DFT results

formula  symmetry  case  theory  remark  result
ZnTlGaO4  No. 160  neutral antisite Tl on the Ga sublattice, 28-atom cell  RPBE  -  computed gap between the highest occupied and lowest unoccupied levels 0.135 eV
γ-LiAlO2  -  neutral Al self-interstitial, 32-atom cell  DFT (r2SCAN)  -  computed gap between the highest occupied and lowest unoccupied levels 0.940 eV
Ga2AlAsSb2  No. 156  Te atom occupying a Sb lattice site (next to 3 Al and 1 Ga), 1 in 8  DFT (r2SCAN)  -  computed gap between the highest occupied and lowest unoccupied levels 0.000 eV
Al3B5N8  No. 8  S atom occupying a N lattice site (site 4 of 6), 1 in 16  hybrid DFT (HSE06)  -  computed gap between the highest occupied and lowest unoccupied levels 1.387 eV; net spin magnetisation per cell 1 μ_B; maximum site-projected spin moment 0.124 μ_B
In5As2Sb3  No. 8  neutral vacant As site (site 1 of 2), 30-atom cell  r2SCAN+D3(BJ)  -  computed gap between the highest occupied and lowest unoccupied levels 0.000 eV
InAs  No. 44  Zn atom occupying an In lattice site, under +2.25% of biaxial strain in the (110) plane, 1 in 16  vdW-DF-C09  -  computed gap between the highest occupied and lowest unoccupied levels 0.000 eV
Pb4SnS4Te  No. 8  -  DFT (PBEsol)  -  computed gap between the highest occupied and lowest unoccupied levels 0.110 eV
Ga2InP3  P3m1  Ti substituting for Ga (site 1 of 2), 1 in 8  DFT (r2SCAN)  -  computed gap between the highest occupied and lowest unoccupied levels 0.000 eV
PbSi5C6  No. 6  neutral vacant Si site (site 3 of 5), 24-atom cell  PBE+D3(BJ)  doubtful: the cell, or its vacuum, may be too small for this result  computed gap between the highest occupied and lowest unoccupied levels 0.193 eV
MnMoO4  No. 13  Ta atom occupying a Mo lattice site, 1 in 4  PBE+U  not the ground state  computed gap between the highest occupied and lowest unoccupied levels 0.000 eV
Sn3SiGe4  No. 8  Bi atom occupying a Sn lattice site (site 1 of 3), 1 in 12  vdW-DF-cx  -  computed gap between the highest occupied and lowest unoccupied levels 0.000 eV
HfZr3Si4S4  No. 107  Se atom occupying a S lattice site (next to 5 Zr), 1 in 8  HSEsol  -  computed gap between the highest occupied and lowest unoccupied levels 0.000 eV